When WReS3Te (space group P21/m) is calculated with r2SCAN+rVV10, the formation energy is -0.52 eV per atom.